{"compound": "TaNb6Pd", "space_group": "Pm-3", "method": "r²SCAN", "reflectance at a wavelength of 450 nm [%]": 60, "reflectance at a wavelength of 550 nm [%]": 66, "reflectance at a wavelength of 633 nm [%]": 68, "reflectance at a wavelength of 650 nm [%]": 68}
{"compound": "CaMg3Au2", "space_group": "Pmc21", "method": "r²SCAN", "occupation n_5d per Au atom": 9.8, "normalized first moment of the occupied Au 5d projected density of states about EF [eV]": -5.08}
{"compound": "Ba2SiAs3", "space_group": "Cmce", "method": "r²SCAN+rVV10", "ħω_p [eV]": 2.62, "root mean square (RMS) electron velocity on the Fermi surface [×10⁵ m/s]": 4.81, "ρ0 × λ [×10⁻¹⁶ Ω m²]": 39.1, "lowest Drude plasma frequency [eV]": 0.95, "largest principal plasma frequency [eV]": 4.17, "ρ0λ along the best axis [×10⁻¹⁶ Ω m²]": 17.6}
{"compound": "Ti2RhIr", "space_group": "Cmcm", "method": "r²SCAN", "average Bader volume per Ti atom [Å^3]": 9.3, "average Bader volume per Rh atom [Å^3]": 19.2, "average Bader volume per Ir atom [Å^3]": 23.2}